DFT results

- Ga2NP (space group R3m), (11-20) surface, 3.6 Å film: PET-OMat-S (machine-learned potential) surface energy 0.36 J/m²
- tungsten molybdenum silicide W2MoSi6 (space group No. 21): GGA-PBEsol (remark: without LO-TO splitting) highest-frequency Γ mode without LO–TO splitting 423 cm^-1
- zirconium platinum selenide ZrPtSe4 (space group No. 10), sheet, 2L: PBE+D3(BJ) (remark: doubtful: the cells may differ in a second way, such as a distortion that only some of them made, so their differences needn't come from the stated change) theoretical minimum vertical band gap 0.725 eV
- Ta4W2CN5 (space group Pm): GGA-PBE D(E) averaged from about 0.4 eV below to about 0.4 eV above EF 0.270 states/eV per atom
- SrLa2S2Se2 (space group Cc), P substituting for S (site 1 of 2), 12.5% P: GGA-PBEsol cell length a 8.894 angstrom, b-axis length 12.53 angstrom, c 7.662 angstrom, average distance from the dopant site to its 9 nearest neighbors 3.136 angstrom, per-atom volume change ΔV/V0 0.260 %
- CdZnS2 (space group R3m), (11-20) surface, 7.9 Å film: RPBE+D3 CBM depth below vacuum 3.81 eV
- strontium hafnium ruthenium oxide Sr2HfRuO6 (space group No. 87): LDA (remark: doubtful: it includes the strain energy of another functional's geometry) ΔEf -2.97 eV/atom
- strontium barium lead fluoride SrBaPbF6 (space group No. 156): GGA-PBEsol ΔEf -3.39 eV/atom